First-principles data

amorphous In-Ga-Zn oxide (In:Ga:Zn = 2:1:2), O atom (bonded to 1 In, 1 Ga and 1 Zn; 3.96 Å from the defect) at interstitial H (charge +1; as a hydroxyl; nearest metals Zn at 2.4 Å, Zn at 2.5 Å, Zn at 2.5 Å, In at 2.6 Å and In at 3.0 Å)
functional: DFT (r2SCAN)
remark: not checked against measurements; a learned potential made the glass; includes a lasting rearrangement of the glass; without the cell's charged background, about 0.2 eV higher per unit of positive charge; with the core hole its sign may differ
initial-state ΔBE(O 1s) vs. the O mean in the defect-free film: -0.47 eV
initial-state chemical shift of the O 1s XPS binding energy from the same atom's defect-free value: -0.05 eV

the reactant complex of the gas-phase protolysis RuF5 + CH3CH2OH → Ru(CH3CH2O)F4 + HF, quartet
functional: ωB97X-D3(BJ)
entropy relative to the separated reactants at 298 K and 1 bar: -169.0 J/(mol K)
Hirshfeld partial charge summed over the first reactant's atoms: -0.29 e
net spin population on the first reactant fragment: 2.98

bare InP(110), etch step *PH2 + *PH → *P + PH3(g) (PH3 forming from PH2 and a neighbouring PH; once the site has reacted with 3 HF), 1.47 nm² cell
functional: RPBE//r2SCAN+rVV10
remark: not checked against measurements; the initial surface may have a lower form; the reference surface relaxed to a lower form
overall reaction energy to the desorbed products: 0.86 eV
reaction energy with the adsorbed products as the final state: 0.35 eV

amorphous SiO2 with free OH at a surface density of 1.4 groups/nm², one impact of a neutral 25 eV O atom, incident along the normal, aimed at a point 0.1 Å from the highest Si atom, on a line that passes 1.28 Å from O at the top and 1.96 Å from H 0.1 Å above the top, slab at 0 K
functional: r2SCAN molecular dynamics
remark: not checked against measurements; one trajectory, not a mean; a learned potential made the glass
number of lost slab bonds between the atoms that remain, after relaxing: 0.00
number of new slab bonds among the atoms that stay, after relaxing: 0.00

amorphous In2O3, O atom (bonded to 3 In; 3.14 Å from the defect) at an O vacancy (charge 0; the missing O was bonded to 4 In; nearest metals In at 1.9 Å, In at 2.1 Å, In at 2.3 Å, In at 2.8 Å and In at 3.9 Å)
functional: HSE06 on r2SCAN geometries
remark: such values missed their lab check; a learned potential made the glass; the structure isn't a minimum in HSE06; it may ionize in a larger cell
¹⁷O quadrupole coupling constant (C_Q): 5.99 MHz

WSe2, recoiling Se atom, 2H polytype, bonded to 3 W, 150-atom cell at 0 K, at r2SCAN+rVV10's lattice, kicked about 3° off the line of one of its bonds, away from that neighbour, 98° from pointing at a bonded neighbour, 133° from the c axis, on a line that passes 2.3 Å from the Se atom 3.0 Å ahead
functional: r2SCAN molecular dynamics
greatest distance of the primary recoil atom from its original site for an initial kinetic energy of 6.91 eV: 1.86 Å
greatest distance of the primary recoil atom from its original site for an initial kinetic energy of 8.29 eV: 2.38 Å
greatest distance of the primary recoil atom from its original site for an initial kinetic energy of 9.95 eV: 2.82 Å
greatest distance of the primary recoil atom from its original site for an initial kinetic energy of 10.9 eV: 6.73 Å
greatest distance of the primary recoil atom from its original site for an initial kinetic energy of 11.9 eV: 5.97 Å

ruthenium metal (P6_3/mmc), brittle cleavage along a (0001) sheet of Cu solutes occupying Ru lattice sites, Γ_Cu = 7.9 nm⁻² (1 per 2 primitive 2D cells), cell charge q = 0, cleaved between atomic planes spaced by 2.13 Å
functional: DFT (r2SCAN)
remark: this method missed its lab check; r2SCAN probably overstates the clean faces' magnetism
E_seg per Cu atom (bulk → relaxed cleavage surface, negative values weaken cohesion): -0.77 eV
change in relaxed work of separation ΔW_sep/W_sep,0 relative to the pure crystal: -16.9 %

amorphous HfO2 film on amorphous InGaZn4O7, O atom (bonded to 3 Zn at 1.91 to 2.21 Å and 1 In at 2.17 Å; 3.7 Å from the defect's centre; 2.8 Å into the amorphous InGaZn4O7 from the interface) at an O vacancy with added 2 H (charge +2; 1.4 Å into the amorphous InGaZn4O7 from the interface) in a stack
functional: r2SCAN ΔSCF on HSE06 geometries
remark: atoms' shifts narrowly missed their lab check; one small model of the interface; includes a wider rearrangement of the stack; atoms move off their sites
O 1s CLS vs. the same atom with the defect absent: 0.22 eV

nickel monoaluminide (Pm-3m), vacancy-mediated migration of In, In on an Ni site next to an Ni vacancy, the lowest-energy complex having In shifted to Al's site, μ limits set by elemental references or spontaneous vacancies, other phases excluded
functional: PBEsol on r2SCAN geometries
remark: the same calculation in r2SCAN missed its lab check; an upper bound; diffusion in real samples may be far faster
Ea for diffusion, equilibrium cv, Ni-rich: 3.39 eV
Ea for diffusion, equilibrium cv, Al-rich: 2.27 eV

zinc-blende GaSb (F-43m), Pd on Ga's site
functional: r2SCAN+rVV10 with HSE06 band edges
remark: an unsure finite-size correction; spin-orbit coupling matters here, and is left out; less sure for a partly filled d or f shell
trap level Et − Ev (0/2-): 0.37 eV
trap depth Ec − Et (0/2-): 0.51 eV

Bi_4 cluster on α-Al2O3(0001) hydroxylated with 15.3 bridging OH per nm², lowest-energy geometry found, no chemical reaction with the support
functional: r2SCAN+rVV10
remark: this method missed its lab check
energy per atom to break the cluster up completely into isolated adatoms on the surface: 1.86 eV
binding energy of one atom to the rest of the adsorbed cluster, relative to an isolated adatom (positive if bound): 2.97 eV
binding energy per atom relative to free atoms (positive = bound): 2.15 eV
E_2 + E_2 − EN (adsorbed clusters, N the total number of atoms): 2.89 eV

hafnium orthosilicate (I4_1/amd), Al_Si–H_i center, charge -1, spin 1/2, about C1 symmetry, nucleus: Si with 4 O at 1.63 to 1.64 Å, 1.95 Å from the atom with the most spin
functional: PBEsol on HSE06 geometries
remark: this charge is never the stable one
Voronoi atomic spin population ρ: 0.008 electrons

bare (101) surface of anatase TiO2, surface Ti atom (bonded to 5 O, and to C of the adsorbate; 0.7 Å below the adsorbate-free surface's top heavy atom) beside intact adsorbed AlMe3, adsorbed at an areal density of 0.86/nm²
functional: PBEsol ΔSCF on r2SCAN+rVV10 geometries
remark: its lab check passed, but had no case like this; its calibration, in a metal, may not carry over; less sure, as electrons probably drifted into a level that the hole pulls down; less sure for a transition metal in a compound
binding energy Eb of the titanium 2p3/2 level with respect to the vacuum level of the surface without adsorbates (calibrated to one measured line): 462.88 eV

polar orthorhombic (Pca21) Hf0.5Zr0.5O2 with Ge on 6.25% of the cation sites and Ti on 6.25% of the cation sites, 0 GPa, one Hf14Zr14Ge2Ti2O64 quasirandom supercell, spatially uniform +P to −P switching, cross-plane oxygen motion through Pbcm
functional: HSE06 on r2SCAN+rVV10 geometries
remark: not checked against measurements
ferroelectric switching barrier: 180.4 meV per formula unit

La2Si2O7 in non-crystalline form, one He atom, at one cell's bottleneck, in a ring of 3 La, 1 Si and 4 O atoms, centred 1.87 Å from the nearest atom of the undisturbed glass, closest contact He to O 2.09 Å
functional: transition-state theory on r2SCAN+rVV10
remark: not checked against measurements; a learned potential made the glass; uncertain by an order of magnitude or more; a real film may be far more permeable
decimal logarithm of the permeability P (mol m⁻¹ s⁻¹ Pa⁻¹) of that simulation cell in the dilute-gas limit at 25 °C: -32.7
decimal logarithm of the permeability P (mol m⁻¹ s⁻¹ Pa⁻¹) of that simulation cell in the dilute-gas limit at 200 °C: -25.5
decimal logarithm of the permeability P (mol m⁻¹ s⁻¹ Pa⁻¹) of that simulation cell in the dilute-gas limit at 400 °C: -21.9
decimal logarithm of the permeability P (mol m⁻¹ s⁻¹ Pa⁻¹) of that simulation cell in the dilute-gas limit at 900 °C: -18.2

YAl3N4 (Cm), point defect Li_Y, atomically ordered alloy
functional: G0W0 from r2SCAN + r2SCAN relaxation energies
remark: the host's gap may be too narrow; not converged with the cell's size; not checked against measurements
trap level Et − Ev (2+/1+): 0.48 eV
trap level Et − Ev (1+/0): 1.02 eV
acceptor ionization energy (0/1-): 2.09 eV
trap level Et − Ev (1-/2-): 2.09 eV

amorphous In-Ga oxide (In:Ga = 1:1), Ga atom (with a share of the trapped electrons; neighbours O at 1.90, 1.92 and 1.92 Å; nearest metal Ga at 3.08 Å; 1.56 Å from the defect) at an O vacancy with one H 2.6 Å away (charge -1; as H on metal; the missing O was bonded to 2 In and 1 Ga; the metals nearest to the vacant site are Ga at 1.6 Å, In at 1.9 Å, In at 2.0 Å, Ga at 3.6 Å and In at 3.7 Å)
functional: DFT (r2SCAN)
remark: such values missed their lab check; a learned potential made the glass; metals trap two of the electrons, and in HSE06 such forms are almost never as stable as charge +1
⁷¹Ga quadrupole coupling constant (C_Q): -13.2 MHz
asymmetry parameter η of the electric field gradient tensor: 0.73

O vacancy with added 2 F near the interface of SiO2 on the polar faces of 4H-SiC, depth 3.1 Å in a-SiO2 from interface 1, on Si-face 4H-SiC (0001)
functional: DFT (r2SCAN)
remark: one site in one model; shallow levels aren't counted; its depth differs with its charge
lowest-energy charge state throughout the 4H-SiC gap: 0.00 e

amorphous Ga-Zn oxide (Ga:Zn = 1:2), Zn atom (bonded to 4 O; 3.49 Å from the defect) at an O vacancy holding one H (charge +1; as H on metal; the missing O was bonded to 1 Ga and 2 Zn; nearest metals Ga at 1.7 Å, Zn at 2.0 Å, Zn at 2.1 Å, Ga at 3.0 Å and Zn at 3.4 Å)
functional: HSE06 on r2SCAN geometries
remark: such values missed their lab check; a learned potential made the glass
⁶⁷Zn NQCC (C_Q): 23.3 MHz

a free-standing (001) film of 4 cation layers cut from tetragonal (P42/nmc) ZrO2, indexed on a 3.6 × 3.6 × 5.2 Å cell, with 2 H2O taken up on each face per 26 Å² cell
functional: HSE06 on r2SCAN+rVV10 geometries
remark: not checked against measurements; it may have no barrier to the lower form; sensitive to the arrangement of H; only metastable; the k-mesh can miss a band edge
two-surface average ionization energy (IE): 5.99 eV
EA (average of both surfaces): 0.64 eV

the gas-phase dissociation 4-MeOC6H4NH2 → C6H6N (SMILES Nc1cc[c]cc1) + OCH3, parent molecule: 4-methoxyaniline
functional: CCSD(T)//ωB97X-D3(BJ)
remark: not checked against measurements
energy required to break the bond at T = 0 K: 4.31 eV

zincblende zinc sulphide, H_i–H_i center, net charge 0 e
functional: DFT (r2SCAN)
mean Bader charge per atom for 4 Zn atoms lying 2.4 Å from the defect center: 0.95 e
mean Bader charge per atom for 6 S atoms lying 2.7 Å from the defect center: -0.93 e
mean Bader charge per atom for 6 Zn atoms lying 4.5 Å from the defect center: 0.94 e

SiHCl3* → SiHCl2* + Cl* over RuSi(110) in the CsCl structure type, Ru/Si-terminated, carrying 2.1 TMM/nm², 0.97 nm² cell, tmm: trimethylenemethane
functional: r2SCAN+rVV10//rev-vdW-DF2
remark: not checked against measurements; it may split as it lands
ΔrE for separately adsorbed species: -1.30 eV

non-crystalline In–Ga–Zn oxide with [In]:[Ga]:[Zn] = 10:1:1, In atom (with a share of the trapped electrons; neighbours O at 2.11, 2.14, 2.26 and 2.27 Å; nearest metal In at 3.11 Å; 1.75 Å from the defect) at an O vacancy with one H 3.1 Å away (charge -1; as H on metal; the missing O was bonded to 4 In; the metals nearest to the vacant site are In at 1.7 Å, In at 1.9 Å, In at 2.2 Å, In at 3.1 Å and In at 3.7 Å)
functional: r2SCAN ΔSCF
remark: not checked against measurements; a learned potential made the glass; it may ionize in a larger cell; metals trap two of the electrons, and in HSE06 such forms are almost never as stable as charge +1; without the cell's charged background, about 0.2 eV higher per unit of positive charge
In 3d core-level shift (CLS) from the mean In binding energy in the pristine film: -0.64 eV

OH-terminated m-HfO2(-111) (terminal OH: 2.3 nm⁻², bridging OH: 2.3 nm⁻²), O atom (in C8H20N2OTa; bonded to H and Ta, and to Hf of the surface) of the adsorbed product of the step O-Ta(NtBu)(NEt2)2* + H2O → O-Ta(NtBu)(NEt2)(OH)* + HNEt2 (earlier: Ta(NtBu)(NEt2)3 binds at O-H and loses NEt2 as HNEt2), adsorbed at an areal density of 0.76/nm²
functional: r2SCAN on r2SCAN+rVV10 geometries
remark: the product may have lower forms
net Bader charge of the oxygen atom in the ground state: -1.29 e
Bader charge on core-ionised O, counting the hole's positive charge: -0.81 e
adsorbate's uptake of Bader electrons in response to core ionisation (overstates the charge transfer): 0.23

gaseous Pt(OH)(Me-amd)⁻, doublet, rearranged, anion of: (N,N'-dimethylacetamidinato)(hydroxo)platinum
functional: ωB97X-D3(BJ)
platinum–oxygen distance: 1.949 Å
minimum internuclear distance r_min(Pt–N): 1.969 Å

Na2Si2O5 in non-crystalline form, reaction Si-O + HF → Si-F + H-O of one molecule with one Si-O bond, representative scissile bond of 1.67 Å, attacked Si center 4-fold coordinated by O, departing O 2-fold by Si with a bond angle of 128°
functional: rev-vdW-DF2 on r2SCAN+rVV10 geometries
remark: barely checked against measurements; a learned potential made the glass; other bonds change too; probably about 0.2 eV too low, to judge by coupled cluster on molecules; the search is unsure in glasses with a metal; the highest of 2 saddles; includes the molecule's move from another atom, where it may react more easily
reaction barrier measured from the molecule's most stable state beside the bond: 1.65 eV

Rh(CH2CHCH2)(CO)2* → Rh(CH2CHCH2)(CO)* + CO* on the (110) face of RhAl, Al/Rh-terminated, with 4.0 Al(CH3) nm⁻² preadsorbed, in-plane cell area 1.01 nm²
functional: harmonic transition-state theory on r2SCAN+rVV10//rev-vdW-DF2
remark: the same calculation in rev-vdW-DF2 missed its lab check on clean surfaces' barriers; an adsorbed state may be short-lived
log10(kf/s⁻¹) at 200 °C: 11.3
log10(kf/s⁻¹) at 300 °C: 11.6
log10(kf/s⁻¹) at 400 °C: 11.8

As2Se3 in non-crystalline form, one H2 molecule, one amorphous cell, at the diffusion path's bottleneck, nearest atom 2.2 Å from its center in the gas-free matrix, minimum penetrant–matrix distance H–Se 2.59 Å
functional: rev-vdW-DF2 on r2SCAN+rVV10 geometries
remark: not checked against measurements; a learned potential made the glass; a lower path may be missing
permeation energy barrier ΔE_perm (top of the easiest pathway through the glass, with the free gas as zero): 0.45 eV
migration barrier from the lowest-energy site to the highest saddle point on the most favorable path through the glass: 0.52 eV

adsorbate-free Al(111), surface Al atom (bonded to H and 7 Al; 0.1 Å below the adsorbate-free surface's top heavy atom) beside the adsorbed product of the step Et* → CH2=CH2* + H* (earlier: Et is adsorbed alone), adsorbed at an areal density of 0.91/nm²
functional: RPBE ΔSCF on r2SCAN+rVV10 geometries
remark: its lab check passed, but had no case like this; the product may have lower forms
EB(Al 2p3/2) (EF = 0, calibrated to one experimental line): 72.70 eV
ΔBE(Al 2p3/2) vs. the substrate peak: 0.06 eV

otherwise H-passivated Si(001)-(2×1) surface, band of the antisymmetric deformation of SiH3 bonded to C (2 modes per cell) at the reacting site after the step Si2H6(g) → SiH3* + SiH3* (at the two atoms of one dimer (bare Si and bare C)), in-plane cell area of 2.4 nm²
functional: DFT (PBEsol)
remark: not checked against measurements; the product may have lower forms
surface-normal component of the infrared intensity per cell: 7.0 km/mol

C2H5(ads) → C2H4(ads) + H(ads) on Si-terminated Mo5Si3(110)
functional: rev-vdW-DF2
remark: not checked against measurements
ΔrE for separately adsorbed species: -0.35 eV